Computed values

PET-OMAD-S (machine-learned potential) predicts that CaHgO2 (P63/mmc) has a stiffness matrix element C44 of 13.92 GPa and a Voigt-Reuss-Hill Poisson ratio ν_VRH of 0.336.

LDA gives As4Se3 (R-3m) (remark: doubtful: it relaxed to a cell whose proportions differ from the given one's by over 8%) a stiffness matrix element C44 of 52.75 GPa and a Voigt-Reuss-Hill Poisson ratio ν_VRH of 0.244.

PBEsol gives Hg3S2Se (R3m) a stiffness matrix element C44 of 12.70 GPa, a Voigt-Reuss-Hill Poisson ratio ν_VRH of 0.378, a polycrystalline P-wave velocity of 3.139 km/s, a speed of sound (shear waves, polycrystal) of 1.389 km/s and an elastic-constant Debye temperature T_D of 156.6 K.

PET-OMat-S (machine-learned potential) gives AgCuHgSiTe4 (I-4) a stiffness matrix element C44 of 24.12 GPa, a Voigt-Reuss-Hill Poisson ratio ν_VRH of 0.328, a polycrystalline P-wave velocity of 3.224 km/s, a speed of sound (shear waves, polycrystal) of 1.631 km/s and an elastic-constant Debye temperature T_D of 174.1 K.

MACE-MPA-0 (machine-learned potential) gives RbScSnBr6 (P312) a stiffness matrix element C44 of 4.30 GPa, a Voigt-Reuss-Hill Poisson ratio ν_VRH of 0.321, a polycrystalline P-wave velocity of 2.127 km/s, a speed of sound (shear waves, polycrystal) of 1.091 km/s and an elastic-constant Debye temperature T_D of 105.0 K.

PET-OMAD-S (machine-learned potential) gives LuRbSe2 (R-3m) a stiffness matrix element C44 of 29.39 GPa, a Voigt-Reuss-Hill Poisson ratio ν_VRH of 0.226, a polycrystalline P-wave velocity of 3.420 km/s, a speed of sound (shear waves, polycrystal) of 2.034 km/s and an elastic-constant Debye temperature T_D of 219.0 K.

MACE-MPA-0 (machine-learned potential) predicts that LaYAuZn (P4mm) has a stiffness matrix element C44 of 26.66 GPa, a Voigt-Reuss-Hill Poisson ratio ν_VRH of 0.314, a polycrystalline P-wave velocity of 3.370 km/s, a speed of sound (shear waves, polycrystal) of 1.755 km/s and an elastic-constant Debye temperature T_D of 199.8 K.

PBEsol gives GdTeF (P4/nmm) a stiffness matrix element C44 of 49.08 GPa, a largest local magnetic moment (spin contribution) of 6.875 μ_B, a Voigt-Reuss-Hill Poisson ratio ν_VRH of 0.272, a polycrystalline P-wave velocity of 4.058 km/s, a speed of sound (shear waves, polycrystal) of 2.271 km/s and an elastic-constant Debye temperature T_D of 275.1 K.